Computed values

dehydrated amorphous SiO2 with strained, exposed Si sites and 1.4 free OH/nm², N atom (in C2H6N; bonded to 2 C, and to Si of the surface) of reacted Mo(NMe2)4 (split into C6H18MoN3 (on O) and C2H6N (on Si)), 0.69 nm⁻² coverage by HSE06 ΔSCF on r2SCAN+rVV10 geometries (remark: its lab check passed, but had no case like this; one small patch, and a learned potential made the glass; the surface is metastable, as it has a lower form; other products may be lower) => core-level N 1s binding energy (from the vacuum level of the adsorbate-free surface, calibrated to one measured line) 404.15 eV
pristine Al(111), N atom (in C6H18HfN3; bonded to 2 C and Hf, and to Al of the surface) of the adsorbed product of the step Hf(NMe2)4 → Hf(NMe2)3* + NMe2*, 0.91 nm⁻² coverage by PBEsol ΔSCF on r2SCAN+rVV10 geometries (remark: its lab check passed, but had no case like this; the product may have lower forms) => core-level N 1s binding energy (from the Fermi level, calibrated to one measured line) 399.18 eV
clean (100) surface of silicon with p(2×2) ordering of buckled dimers, N atom (bonded to 2 C and Sn; N-C 1.45 Å, N-Sn 2.04 Å) of intact adsorbed Sn(NMe2)4, 0.85 nm⁻² coverage by HSE06 ΔSCF on r2SCAN+rVV10 geometries (remark: its lab check passed, but had no case like this; at best metastable, as a reacted form is lower) => core-level N 1s binding energy (from the vacuum level of the adsorbate-free surface, calibrated to one measured line) 403.21 eV
(0001) surface of β-Si3N4 with NH2 and NH coverages of 6.0 and 6.0 nm⁻², surface N atom (bonded to H and Si, and to Si of the adsorbate; donating an H bond to N; level with the adsorbate-free surface's top heavy atom) beside the adsorbed product of the step N-H* + Si(nPr)Cl3 → N-Si(nPr)Cl2* + HCl, 0.67 nm⁻² coverage by HSE06 ΔSCF on r2SCAN+rVV10 geometries (remark: its lab check passed, but had no case like this; the product may have lower forms) => core-level N 1s binding energy (from the vacuum level of the adsorbate-free surface, calibrated to one measured line) 401.55 eV, core-level N 1s binding-energy shift (relative to the substrate's own line) 1.11 eV
pristine Ru(0001), N atom (bonded to 2 C and Mo, and to Ru of the surface; one of 3 alike) of intact adsorbed Mo(NMe2)4, 0.99 nm⁻² coverage by PBEsol ΔSCF on r2SCAN+rVV10 geometries (remark: its lab check passed, but had no case like this) => core-level N 1s binding energy (from the Fermi level, calibrated to one measured line) 399.15 eV
pristine Cu(111), N atom (in FN; bonded to F, and to 3 Cu of the surface) of reacted NF3 (split into FN (on Cu) and 2 × F (on Cu)), 1.14 nm⁻² coverage by r2SCAN ΔSCF on r2SCAN+rVV10 geometries (remark: its lab check passed, but had no case like this; other products may be lower) => core-level N 1s binding energy (from the Fermi level, calibrated to one measured line) 397.90 eV
clean InP(110), N atom (in C2H6N; bonded to 2 C, and to In of the surface) of the adsorbed product of the step Hf(NMe2)4 → Hf(NMe2)3* + NMe2*, 0.68 nm⁻² coverage by PBEsol ΔSCF on r2SCAN+rVV10 geometries (remark: its lab check passed, but had no case like this; the product may have lower forms) => core-level N 1s binding energy (from the vacuum level of the adsorbate-free surface, calibrated to one measured line) 402.05 eV
clean NiAl(110), N atom (in C6H18N3Si; bonded to 2 C and Si, and to Al of the surface; one of 2 alike) of reacted SiH(NMe2)3 (split into C6H18N3Si (on Al and Ni) and H (on Ni)), 1.08 nm⁻² coverage by RPBE ΔSCF on r2SCAN+rVV10 geometries (remark: its lab check passed, but had no case like this; other products may be lower; the hole is probably overscreened in this small cell) => core-level N 1s binding energy (from the Fermi level, calibrated to one measured line) 399.29 eV